Computed values

According to DFT (r2SCAN), eta-Nb3Fe3N (space group Fd-3m) has a local magnetic moment on Nb of -0.10 μ_B.
According to DFT (r2SCAN), SrMg2Zn9 (space group R-3m, No. 166) has an ε″ (interband, 0.5 eV) of 107, an ε″ (interband, 0.75 eV) of 73, an ε″ (interband, 1 eV) of 59, an ε″ (interband, 1.25 eV) of 44, an ε″ (interband, 1.5 eV) of 37 and an ε″ (interband, 2 eV) of 37.
At the r²SCAN+rVV10 level, Na3Ce2MnSe6 (space group C2/m, No. 12) shows a shortest Mn–Se distance of 2.79 Å, a shortest Ce–Se distance of 2.89 Å and a shortest Na–Se distance of 2.98 Å.
At the DFT (r2SCAN) level, TaAgAl (space group P21/m, No. 11) shows a DOS(EF) (with SOC) of 0.46 per eV per atom.
At the DFT (r2SCAN) level, La2CuAg (space group Pmc21, No. 26) shows a C44 of 9.5 GPa, a C55 of 21.4 GPa and a C66 of 15.3 GPa.
At the r²SCAN+U level, BaMoOF4 (space group Pbcm, No. 57) shows a bulk elastic modulus of 50 GPa.
At the DFT (r2SCAN) level, Mn2FeB2 (space group Cmmm) shows an ε″ (interband, 3 eV) of 12 and an ε″ (interband, 5 eV) of 9.1.
At the DFT (r2SCAN) level, Y2Zn7In (space group P-4m2) shows an ε″ (interband, 3 eV) of 14 and an ε″ (interband, 5 eV) of 6.5.
According to DFT (r2SCAN), TaBe3 (space group R-3m, No. 166) has a Drude plasma frequency of 3.57 eV, a root mean square (RMS) electron velocity on the Fermi surface of 4.62 ×10⁵ m/s, a bulk resistivity × electron mean free path of 18.8 ×10⁻¹⁶ Ω m², an ωp,min of 3.21 eV, a maximum plasma energy ħω_p of 3.74 eV and a figure of merit ρλ along the optimal transport axis of 17.5 ×10⁻¹⁶ Ω m².
At the r²SCAN+rVV10 level, K3AgU3S8 (space group R-3m) shows an electron effective mass of 4.80 m0.
At the r²SCAN+U level, Na2NiMnO4 (space group P2/m, No. 10) shows an average QTAIM charge of Na of 0.86 e, an average QTAIM charge of Ni of 1.28 e, an average QTAIM charge of Mn of 1.97 e and an average QTAIM charge of O of -1.24 e.
At the r²SCAN+rVV10 level, NiCo2Se6 (space group C2/m, No. 12) shows a R at λ = 450 nm of 50 %, a R at λ = 550 nm of 50 %, a R at λ = 633 nm of 48 % and a R at λ = 650 nm of 48 %.